Compound; Space group; Case; Method; Remark; Result
InGaZnO4 in a low-density amorphous state at 4.75 g/cm³; -; "O atom (bonded to 1 In and 2 Zn; 3.08 Å from the defect) at an O vacancy holding one H (charge -1; as H on metal; the missing O was bonded to 1 In and 2 Ga; nearest metals Ga at 1.6 Å, Ga at 1.8 Å, In at 2.3 Å, Zn at 3.2 Å and Zn at 3.2 Å)"; r2SCAN; "not checked against measurements; a learned potential made the glass; metals trap two of the electrons, and in HSE06 such forms are almost never as stable as charge +1; without the cell's charged background, about 0.2 eV higher per unit of positive charge; with the core hole its sign may differ"; "initial-state O 1s core-level binding energy shift relative to the O average in the defect-free film -0.39 eV; initial-state contribution to the O 1s binding energy shift, referenced to the same atom with no defect present -0.02 eV"
cubic GaAs; -; diffusion of the N(As)-V(As) complex, path: the lowest for long-range travel, charge +1; HSE06; "a rival form or path lies close; the same calculation in r2SCAN missed its lab check"; "lowest principal component of the activation elastic dipole tensor, transition state minus the orientation average of the ground state (positive if the crystal expands) -3.5 eV; intermediate principal component of the activation elastic dipole, saddle point minus orientation-averaged ground state (positive if it expands the crystal) 3.3 eV; largest principal value of the saddle-point elastic dipole tensor relative to the orientationally averaged ground-state dipole tensor (positive for lattice expansion) 12.8 eV"
OSG network (SiCOH) of composition Si30C10O55H30 with a third as many CH3 groups as silicon atoms; -; reaction Si-O + H2O → Si-OH + H-O of one molecule with one Si-O bond, before reaction, molecule next to a 1.62 Å scissile bond chosen as representative, where the attacked silicon has 4 O ligands and the leaving oxygen binds 2 Si at 132° to the bond; r2SCAN+rVV10; the glass is a bond-switching model; "Bader charge on the attacked Si atom 3.27 e; leaving O Bader charge -1.63 e; AIM charge on the oxygen atom from the reactant molecule -1.26 e; atoms-in-molecules (AIM) net charge of the transferred hydrogen 0.62 e"
hydrogenated amorphous carbon (a-C:H) with 36% H (modelled as C96H54); -; reaction C=C + HF → C(F)-CH of one molecule with one C=C bond, at one 1.34 Å bond picked for a low transition state, with the attacked C bonded to 3 C, and the double bond's other C to 1 H and 2 C at angles of 116° and 128° to the bond; PBE0-D3(BJ) on r2SCAN+rVV10 geometries; "not checked against measurements; the glass is a bond-switching model"; ΔE(free molecule + empty glass → pre-reaction complex) -0.32 eV
fluorinated rutile SnO2(110), with 4.7 terminal F and 4.7 bridging F per nm²; -; etch step *SnF + HF(g) → *SnF-F + H (on 1 O) (HF splitting its H-F bond), in-plane cell area of 1.29 nm²; rev-vdW-DF2//r2SCAN+rVV10; "not checked against measurements; sensitive to the slab's thickness"; "Ea (from the adsorbed state) 1.55 eV; transition-state energy relative to the separated reactants 1.20 eV; backward activation energy Ea,b 0.05 eV"
SiO2; P3_121; α-quartz structure, uniaxial tension along [10-10], all other stress components relaxed; r2SCAN; -; "bond distance r_Si–O (bond with the largest elongation, ε_tensile = 0%) 1.617 Å; bond distance r_Si–O (bond with the largest elongation, ε_tensile = 1%) 1.617 Å; bond distance r_Si–O (bond with the largest elongation, ε_tensile = 2.5%) 1.617 Å; bond distance r_Si–O (bond with the largest elongation, ε_tensile = 5%) 1.617 Å; bond distance r_Si–O (bond with the largest elongation, ε_tensile = 7.5%) 1.620 Å; bond distance r_Si–O (bond with the largest elongation, ε_tensile = 8.8%) 1.622 Å"
gaseous ZrCl4(OMe2)⁺; -; doublet, cation of: tetrachloro(dimethyl ether)zirconium; ωB97X-D3(BJ); -; "shortest center-to-ligand Zr-Cl distance 2.283 Å; longest centre–ligand distance r_max(Zr–Cl) 2.464 Å; d(Zr–O) 2.153 Å; smallest chlorine–zirconium–chlorine angle 63 degrees; maximum Cl-Zr-Cl angle 124 degrees; smallest ∠(Cl–Zr–O) 84 degrees"
SiCl2* → SiCl* + Cl* on the Ni/Si-terminated NiSi(010) surface (lattice parameters b < a < c); -; -; RPBE//rev-vdW-DF2; not checked against measurements; surface reaction energy ΔE, each adsorbate in its own cell -0.40 eV
Hg; R-3m; at the r2SCAN equilibrium geometry; r2SCAN + Boltzmann transport with a constant mean free path; "this method missed its lab check; the lattice has imaginary phonons at 295 K in one or more functionals; the bands' parts of the mean Hall coefficient nearly cancel, so unequal scattering could change even its sign"; "nH(295 K) from the magnitude of the mean Hall coefficient 7.25 ×10²² cm⁻³; μH/λ at 295 K (mean free path λ in nm) 0.681 cm²/(V s)"
a-ZrO2 between two TiN(001) contacts; -; "Zr atom (bonded to 5 O at 1.98 to 2.29 Å and 1 N at 2.26 Å; 2.3 Å into the amorphous ZrO2 from the electrode's outer plane) in a stack"; r2SCAN; "one small model of the interface; the stack has a lower, rebuilt form"; "Bader charge on Zr in the ground state 2.57 e; on-site electron population difference, core-hole state minus ground state, in bands within ~1 eV of EF 0.76"
an isolated pair of neutral F and Lu atoms; -; lowest electronic state found, relative to the separate atoms; scalar-relativistic r2SCAN; not checked against measurements; "two-body interaction energy at 0.2 Å separation 10046.1 eV; two-body interaction energy at 0.25 Å separation 6134.8 eV; two-body interaction energy at 0.3 Å separation 3972.5 eV; two-body interaction energy at 0.35 Å separation 2642.9 eV; two-body interaction energy at 0.4 Å separation 1810.5 eV; two-body interaction energy at 0.45 Å separation 1279.5 eV"
Si–N bond-breaking reaction between HF and SiH(OH)2-NHSiH3 (silicon nitride in the cluster approximation) under aqueous conditions; -; 1 M etchant, 3 more waters treated explicitly, associative channel; r2SCAN-D4/SMD//B3LYP-D4; this method missed its lab check; "ΔG(separated reactants → reactant complex) at 25 °C 17.1 kJ mol⁻¹; free energy of the Si–F bond-forming transition state TS1 relative to the isolated reactants at 25 °C 44.6 kJ mol⁻¹; relative Gibbs energy of the intermediate adduct (25 °C, separated reactants taken as zero) -17.6 kJ mol⁻¹; G_rel(TS2) at 25 °C (Si–N bond rupture, isolated reactants = 0) -10.4 kJ mol⁻¹; Gibbs free energy of the product complex relative to the separated reactants at 25 °C -45.3 kJ mol⁻¹"
Co/Si-terminated CoSi2(110): SiH3OC(CH3)(CHC(CH3)(O))* -> SiH2OC(CH3)(CHC(CH3)(O))* + H*; -; -; optB88-vdW//rev-vdW-DF2; "the same calculation in rev-vdW-DF2 missed its lab check; it probably has a faster way to split"; transition-state energy relative to the gas-phase reactant -1.59 eV
gaseous cymene; -; 10 Pa in 100 Pa of N2, cymene: p-cymene; unimolecular rate theory on ωB97M-V//PBE0-D3(BJ); "this method missed its lab check on main-group rates; faster routes may be missing"; "log10 of the upper limit to the total single-step unimolecular decomposition rate in s⁻¹ at 100 °C -25.9; log10 of the upper limit to the total single-step unimolecular decomposition rate in s⁻¹ at 200 °C -16.4; log10 of the upper limit to the total single-step unimolecular decomposition rate in s⁻¹ at 300 °C -10.2; log10 of the upper limit to the total single-step unimolecular decomposition rate in s⁻¹ at 400 °C -5.8; temperature for an upper-limit total one-step unimolecular decomposition rate of 0.01 s⁻¹ 520 °C"
4H-SiC; P6_3mc; chromium on the silicon site, 4H crystal, h site of the Si sublattice, uncharged defect, spin 2S = 2; r2SCAN; -; "chromium–carbon distance for the 4 closest carbon neighbors 1.95 Å; Cr–C bond-stretching force constant (4 nearest C neighbours) 10.4 eV/Å²"
α-Al2O3; R-3c; aluminum vacancy adjacent to chlorine on the oxygen site, charge +1, spin 1/2, about C1 symmetry, nucleus: Al with 5 O at 1.77 to 2.05 Å and 1 Cl at 2.57 Å, 4.8 Å from the atom with the most spin; PBEsol on HSE06 geometries; the ground state is unsure; "²⁷Al quadrupolar coupling constant 5.81 MHz; net unpaired spin inside the atomic Voronoi polyhedron 0.008 electrons"
one Mn atom filling a monovacancy 4.2 Å beneath the Ru(0001) surface; -; -; rev-vdW-DF2; this method missed its lab check on pure metals; E_f(Mn_Ru) referenced to a free Mn atom and solid Ru -3.85 eV
organosilicate glass (SiCOH) with CH2 as a quarter of its bridges (modelled as Si32C16O48H32); -; reaction Si-C + HCl → Si-Cl + H-C of one molecule with one Si-C bond, at one 1.9 Å bond picked for a low product, with the attacked Si bonded to 1 O and 3 C, and the leaving C to 2 H and 2 Si at angles of 108°, 109° and 117° to the bond, with the molecule beside it, before it reacts; r2SCAN+rVV10; the glass is a bond-switching model; "Bader charge on the attacked Si atom 2.92 e; leaving C Bader charge -1.44 e; AIM charge on the chlorine atom from the reactant molecule -0.42 e; atoms-in-molecules (AIM) net charge of the transferred hydrogen 0.40 e"
ZrO2 (polar orthorhombic, No. 29) doped with Y and Nb on 6.25% and 6.25% of the cation sites respectively; -; cell relaxed to zero stress, single Zr28Y2Nb2O64 SQS, all units switched together via the tetragonal structure; r2SCAN; "the same calculation in r2SCAN+rVV10 missed its lab check; probably an upper bound; real films switch at far lower fields"; "forward-switching intrinsic Ec, from the steepest gradient of the energy–polarization path 8.3 MV/cm; intrinsic coercive field from the maximum slope of the switching path, backward 8.0 MV/cm"
alpha-Ti3AlC2; -; (11-20) surface orientation, in-plane transport direction orthogonal to [1-100], no grain boundaries, purely diffuse surface scattering; r2SCAN + a Boltzmann size-effect model; "not checked against measurements; its bulk resistivity comes from a calculation that missed its lab check"; "thin-film resistivity at 295 K and 5 nm thickness 139 μΩ cm; thin-film resistivity at 295 K and 10 nm thickness 105 μΩ cm; thin-film resistivity at 295 K and 20 nm thickness 85.4 μΩ cm"
the aqueous cleavage of the Si-C bond of SiF3-CH3 (a cluster model of a low-k organosilicate) by water; -; 4 further explicit waters, in pure water, associative path; LC-ωPBE-D3(BJ)/SMD//B3LYP-D4; this method missed its lab check; "ΔG(separated reactants → reactant complex) at 25 °C 29.3 kJ mol⁻¹; free energy of the Si–O bond-forming transition state TS1 relative to the isolated reactants at 25 °C 44.6 kJ mol⁻¹; ΔG(INT1, adduct) at 25 °C relative to separated reactants 33.7 kJ mol⁻¹; ΔG‡(TS2, H transfer) measured from the separated reactants at 25 °C 35.7 kJ mol⁻¹; G(INT2, adduct) − G(separated reactants) at 25 °C 34.7 kJ mol⁻¹; Gibbs energy of the third transition state relative to the separated reactants (Si-C breaks and H transfer, 25 °C) 150.8 kJ/mol"
gas-phase ion-pair formation e⁻ + LaMe2 → LaMe⁺ + CH3⁻ + e⁻; -; -; CCSD(T)//ωB97X-D3(BJ); not checked against measurements; thermodynamic threshold (T = 0 K) 7.90 eV
gas-phase reaction GaH2(OH) → GaH2 + OH; -; -; a collision-limit estimate on CCSD(T)//PBE0-D3(BJ); not checked against measurements; "log10 of the upper limit to the high-pressure-limit rate constant (s⁻¹) at 200 °C -32.8; log10 of the upper limit to the high-pressure-limit rate constant (s⁻¹) at 300 °C -24.0; log10 of the upper limit to the high-pressure-limit rate constant (s⁻¹) at 400 °C -17.9"
hfac ligand transfer from SiH2OC(CF3)(CHC(CF3)(O))* to the Ir(111) surface to give SiH2*; -; hfac: hexafluoroacetylacetonate; optB88-vdW//rev-vdW-DF2; "the same calculation in rev-vdW-DF2 missed its lab check; a pose with a barely broken bond is lower; further bonds break past the saddle"; activation energy (Ea) relative to the adsorbed reactant state 0.70 eV